First-principles data

When triclinic C22H30CoN12O8 [P-1, triclinic] is calculated with r2SCAN+rVV10, the minimum oxygen–hydrogen bond distance d_min is 0.98 Å, the minimum carbon–hydrogen bond distance d_min is 1.08 Å, the minimum carbon–oxygen bond distance d_min is 1.22 Å, the shortest N–N distance is 1.31 Å, the minimum carbon–nitrogen bond distance d_min is 1.33 Å and the minimum cobalt–oxygen bond distance d_min is 2.07 Å.
When Ti5Rh [P4/mmm] is calculated with r2SCAN, the enthalpy of formation is -0.28 eV atom⁻¹.
We ran r2SCAN on orthorhombic Ca3Zr2O7 [Cmcm, orthorhombic] and found that its Zr 4d PDOS per atom integrated over occupied states is 1.8, its occupied Zr 4d band center relative to the valence band maximum is -2.79 eV, its O 2p PDOS per atom integrated over occupied states is 5.1 and its occupied O 2p band center relative to the valence band maximum is -1.59 eV.
We ran r2SCAN+rVV10 on orthorhombic SrTb2Se4 [Pnma, orthorhombic] and found that its Tb 5d PDOS per atom integrated over occupied states is 1.8, its Se 4p PDOS per atom integrated over occupied states is 4.9 and its occupied Se 4p band center relative to the valence band maximum is -1.97 eV.
When Ba3Zn5In2O11 [F-43m] is calculated with r2SCAN, the VB1–VB2 splitting is 0.00 eV.
We ran HSE06 on trigonal Ba3NiSn2O9 [P-3m1, trigonal] and found that its calculated bandgap is 0.15 eV.
We ran r2SCAN+rVV10 on the 151Eu nuclear gamma resonance (NGR) spectrum of monoclinic EuYbI4 [P2/m, monoclinic] and found that its Eu Mössbauer shift δ (w.r.t. EuF3) is -13.2 mm/s, its Eu quadrupole coupling constant is -2.34 mm/s, its electric field gradient V_zz at Eu is -1.86 ×10²¹ V/m² and its Eu-site field-gradient asymmetry parameter is 0.46.
When rhombohedral FeGa [R-3m, rhombohedral] is calculated with r2SCAN, the Fe 3d PDOS per atom integrated over occupied states is 6.8, the centroid of the occupied Fe 3d PDOS (E_F = 0) is -2.79 eV, the Ga 4s PDOS per atom integrated over occupied states is 1.2, the centroid of the occupied Ga 4s PDOS (E_F = 0) is -7.05 eV, the Ga 4p PDOS per atom integrated over occupied states is 2.4 and the centroid of the occupied Ga 4p PDOS (E_F = 0) is -4.24 eV.
When monoclinic RbAlThS4 [P21/m, monoclinic] is calculated with r2SCAN+rVV10, the electron band mass is 1.50 m_0.
When hexagonal RbAuTe [P63/mmc, hexagonal] is calculated with r2SCAN+rVV10, the minimum gold–tellurium bond distance d_min is 2.72 Å and the minimum rubidium–gold bond distance d_min is 3.73 Å.
When rhombohedral CaLa2ZrO6 [R-3, rhombohedral] is calculated with r2SCAN, the calculated volume deformation potential of the minimum direct band gap is -2.23 eV and the K is 99.3 GPa.
When tetragonal Y2Ir4InSn3 [P-4m2, tetragonal] is calculated with r2SCAN, the DOS at E_F with SOC is 0.58 per eV per atom.